Computed values

## CuZn (space group Pm-3m), in tension along [111], other stresses relaxed
RPBE results
true stress σ at a tensile strain of 1%: 1.91 GPa
true stress σ at a tensile strain of 2.5%: 4.24 GPa

## TaN (tantalum mononitride) (space group P6̄m2, no. 187), one P atom captured by the N monovacancy
r2SCAN meta-GGA results
remark: not checked against measurements; the small cell strains the interstitial, raising its energy
log10 of the vacancy concentration per host atom required to trap 50% of the P at 100 °C: -122.4
log10 of the vacancy concentration per host atom required to trap 50% of the P at 400 °C: -67.6
log10 of the vacancy concentration per host atom required to trap 50% of the P at 800 °C: -42.2